First-principles data

At the harmonic transition-state theory on rev-vdW-DF2 level, the reaction Ir(C2H4)2(acac)* → Ir(CH3C(O)CC(CH3)O)(C2H4)2* + H* on Ir(111) precovered with 11.2 Al per nm² (1.61 nm² cell, acac: acetylacetonate) (remark: this method missed its lab check on clean surfaces' barriers; the surface itself rearranges; an adsorbed state may be short-lived; the barrier may be too high, as the path starts above the reactants' lowest state; the search may have missed a lower arrangement of the layer; may be too fast, as any rise to the separated fragments isn't counted) shows a log10 of the forward rate constant in s⁻¹ at 200 °C of -3.8, a log10 of the forward rate constant in s⁻¹ at 300 °C of -0.6 and a log10 of the forward rate constant in s⁻¹ at 400 °C of 1.7.
According to harmonic transition-state theory on optB88-vdW//rev-vdW-DF2, the dissociation of Ru(C$_{6}$H$_{6}$)(chd)* into Ru(C$_{6}$H$_{6}$)* and chd* on Ru(10$\bar{1}$1) (chd: 1,3-cyclohexadiene) (remark: the same calculation in rev-vdW-DF2 missed its lab check on barriers; the path may rise further; only an estimate, as no saddle converged) has a log10 of the forward rate constant in s⁻¹ at 200 °C of 1.0, a log10 of the forward rate constant in s⁻¹ at 300 °C of 3.1, a log10 of the forward rate constant in s⁻¹ at 400 °C of 4.6 and a log10 of the reaction probability per incident gas molecule at 300 °C of 0.0.